compound  system  theory  remark  theoretical mean energy of the lowest majority-spin Mn d level in the gap (above the valence band edge) [eV]  theoretical bottom of the lowest majority-spin Mn d level in the gap (above the valence band edge) [eV]  theoretical top of the lowest majority-spin Mn d level in the gap (above the valence band edge) [eV]  filling of the lowest majority-spin Mn d level in the gap [%]  share on Mn of the lowest majority-spin Mn d level in the gap [%]
F-43m 3C-SiC with Mn impurities filling 3.12% of the Si sites (N_Mn = 1.5×10²¹ cm⁻³)  periodic array of neutral dopants, at the undoped r2SCAN lattice, no spin-orbit coupling  LAK on r2SCAN geometries  not checked against measurements  1.55  1.39  1.73  51  49